{"compound": "TiMnSb", "space_group": "P4/nmm", "method": "DFT (PBEsol)", "cell parameter a [Å]": 4.068, "unit-cell edge length c [Å]": 6.042, "crystallographic density D_x [g/cm³]": 7.459, "mean distance to the closest neighbouring atom [Å]": 2.555, "minimum interatomic distance [Å]": 2.524}
{"compound": "Hf4FeGa", "space_group": "P4/mcc", "system": "(110)-oriented surface, 9.0 Å slab", "method": "DFT (PBEsol)", "WF [eV]": 3.30}
{"compound": "Y2Pd6B", "space_group": "P4/mmm", "system": "neutral yttrium vacancy defect, 36 atoms per supercell", "method": "HISS", "density of states within about 0.4 eV of the Fermi energy [states/eV per atom]": 0.231}
{"compound": "Y3Ag2Al7", "space_group": "C2/m", "system": "cadmium-on-aluminum substitution (6-fold site), 1 out of 21", "method": "hybrid DFT (HSE06)", "density of states within about 0.4 eV of the Fermi energy [states/eV per atom]": 0.318}
{"compound": "Sc3HfAl8", "space_group": "Cm", "system": "neutral aluminum vacancy defect (site 4 of 4), 36 atoms per supercell", "method": "hybrid DFT (HSE06)", "density of states within about 0.4 eV of the Fermi energy [states/eV per atom]": 0.449}
{"compound": "ZnAlAsSe", "space_group": "R3m", "system": "(11-20) surface, 8.0 Å film", "method": "HSE12s", "conduction band minimum below the vacuum level [eV]": 3.56}
{"compound": "ordered Cd0.25Hg0.75Te", "space_group": "R3m", "system": "indium-on-mercury substitution (site 2 of 3), 1 out of 12", "method": "DFT (PBEsol)", "theoretical E_gap (HOMO-LUMO) [eV]": 0.000}
{"compound": "Bi2Sb2As3P", "space_group": "Cm", "method": "MACE-MPA-0 (machine-learned potential)", "E_form [eV per atom]": 0.01}
{"compound": "VCoSi", "space_group": "R-3m", "system": "neutral silicon on the cobalt site (next to 2 Si and 6 V), 24-atom supercell, referenced to the pure elements", "method": "r2SCAN+rVV10", "formation energy E_f [eV]": 0.42}
{"compound": "Co5NiCu", "space_group": "R3m", "system": "(11-20)-oriented surface, 4.9 Å slab", "method": "EAM (force field)", "specific surface energy [J m⁻²]": 2.16}
{"compound": "Fr2NaInF6", "space_group": "Fm-3m", "system": "(110)-oriented surface, 6.4 Å slab", "method": "DFT (PBEsol)", "IP [eV]": 7.45}
{"compound": "Mo2Ir3B5", "space_group": "Imm2", "system": "neutral B vacancy (site 3 of 3), 50-atom cell", "method": "DFT (r2SCAN)", "density of states within about 0.4 eV of the Fermi energy [states/eV per atom]": 0.343}